Simulation summary

Calculations on V₈Pd (#139) with DFT-r2SCAN yield a volume of 13.4 Å³/atom.
Calculations on Sc3AgAu2Al3 (P31c) with DFT-HSE06 yield a volume of 18.5 Å³/atom.